DFT results

formula  symmetry  system  theory  result  observed
NaSi3BO8  P-1  -  hybrid DFT (HSE06)  computed smallest valence-to-conduction band separation at the same k-point 7.39 eV  -
Ba4Si3O10  Cmce  -  r2SCANh  net spin moment 0.00 μ_B/atom  -
LiNbO3-type MnSnO3  -  -  hybrid DFT (HSE06)  computed smallest valence-to-conduction band separation at the same k-point 2.06 eV  -
Sr2(CN2)F2  P-3m1  (01-11) surface  r2SCAN+rVV10  ionization potential (IP) 4.81 eV  -
Ti6PtIn  Pm-3  -  r2SCAN+DMFT at 600 K with a fixed double counting  magnetic-ion share of the DMFT DOS at the gap edge where that share is smaller (0 if gapless or if a wide band sets the gap) 0.00 %  -
CuCrSnTe4  Imma  -  DFT (r2SCAN)  computed energy gap 0.00 eV  -
NaCdVO4  Cmcm  -  DFT (r2SCAN)  net spin moment 0.00 μ_B/atom  -
La2MgMnO6  R-3  (01-15) facet  DFT (r2SCAN)  specific surface energy 1.59 J/m²  -
SmCo4Cu  P-6m2  -  DFT (r2SCAN)  atomic volume 14.0 Å³ per atom  -
Li3TlCl6  R3  -  DFT (r2SCAN)  net spin moment 0.00 μ_B/atom  -
TbIrSi  Pnma  -  DFT (r2SCAN)  volumetric mass density 11.69 g/cm3; signed distance to the hull of all other phases (positive above) -14 meV atom⁻¹; DOS at the Fermi level 0.36 per eV per atom  -
A-La2O3  -  -  hybrid DFT (HSE06)  computed smallest valence-to-conduction band separation at the same k-point 5.42 eV; computed energy gap including spin-orbit interaction 5.27 eV  band gap 5.5 eV; La2O3 (C-form, Ia-3): optical gap 5.6 eV (film, onset of strong absorption, UV absorption edge)